formula & space group & case & theory & remark & result & measured \\
\hline
ZrTi$_{3}$O$_{8}$ & #21 & - & PBE & - & length of lattice vector a 5.444 Å; lattice parameter b 10.02 Å; cell parameter along the c axis 5.451 Å; mass per unit volume 4.053 g/cc; avg. NN distance r$_{NN}$ 1.954 Å; minimum first-shell coordination distance d$_{min}$ of Zr 2.059 Å & - \\
GdAlO$_{3}$ & #167 & uniaxial [1$\bar{1}$00] strain of +2% & PBE & doubtful: the cells may differ in a second way, such as a distortion that only some of them made, so their differences needn't come from the stated change & length of lattice vector a 5.408 Å; cell parameter along the c axis 12.85 Å; mass per unit volume 7.210 g/cc; avg. NN distance r$_{NN}$ 1.987 Å; minimum first-shell coordination distance d$_{min}$ of O 1.898 Å; longest O bond length in the first coordination shell 1.952 Å & unstrained GdAlO3 (perovskite, Pnma): density = 7.44 g/cm³ (from unit-cell volume) \\
B2NP & P3m1 & at 1.5 GPa & r²SCAN+D3(BJ) & - & length of lattice vector a 2.699 Å; cell parameter along the c axis 18.46 Å; mass per unit volume 2.847 g/cc; avg. NN distance r$_{NN}$ 1.680 Å; minimum first-shell coordination distance d$_{min}$ of P 1.799 Å; longest P bond length in the first coordination shell 1.916 Å & - \\
NaMn$_{3}$F$_{7}$ & #74 & - & PBE+U & - & length of lattice vector a 7.467 Å; lattice parameter b 10.82 Å; cell parameter along the c axis 7.588 Å & - \\
HfZr$_{2}$TiO$_{8}$ & #6 & - & PBE & - & length of lattice vector a 5.585 Å; lattice parameter b 3.351 Å; cell parameter along the c axis 6.476 Å; mass per unit volume 7.382 g/cc; avg. NN distance r$_{NN}$ 2.057 Å; angle between the a and c axes of the conventional cell 95.12 deg & - \\
Ti$_{3}$Nb$_{2}$Al$_{3}$ & #193 & - & PBEsol & - & length of lattice vector a 7.785 Å; cell parameter along the c axis 5.165 Å; mass per unit volume 5.027 g/cc; avg. NN distance r$_{NN}$ 2.650 Å & - \\
NbMoN$_{2}$ & #187 & under biaxial strain of -2% in the (0001) plane & PBEsol & - & length of lattice vector a 2.873 Å; cell parameter along the c axis 5.527 Å; mass per unit volume 9.113 g/cc; avg. NN distance r$_{NN}$ 2.149 Å; minimum first-shell coordination distance d$_{min}$ of Mo 2.140 Å; longest Mo bond length in the first coordination shell 2.140 Å & - \\
TaMoCo6 & P-6m2 & at 2.5 GPa & PBEsol & - & length of lattice vector a 5.051 Å; cell parameter along the c axis 4.047 Å; mass per unit volume 11.71 g/cc; avg. NN distance r$_{NN}$ 2.444 Å; mean distance d$_{avg}$ of the 12 nearest atoms from the Ta site 2.534 Å & - \\